The reaction HfCp(OMe)3 → Hf(OMe)3* + C5H5* (HfCp(OMe)3 = (cyclopentadienyl)trimethoxohafnium) on bare tungsten(110) (simulation cell cross-section 1.13 nm²) was studied in rev-vdW-DF2//r2SCAN+rVV10 (remark: not checked against measurements), where its reaction energy (from the separated reactants to the adsorbed products, with the surface annealed) equals -3.59 eV.